Calculations on a (11-20)-oriented surface of hexagonal InHf4C2Sb (P-6m2) (5.0 Å thick film) with PBEsol yield a surface energy per unit area of 2.2 J/m2.
With HSE03+SOC, we obtain for a (110)-oriented surface of tetragonal SnAuMg2 (P4/mmm) (11.5 Å thick film) a calculated energy band gap of 0.0 eV.
Calculations on the (110) surface of La2AsTe (P4/mmm) (6.3 Å film) with PBEsol yield a DOS near E_F (about ±0.2 eV) of 0.538 states/eV per atom.
Calculations on monoclinic Mo3Ta4 (C2/m) with EAM (force field) yield a bulk modulus of 216 GPa.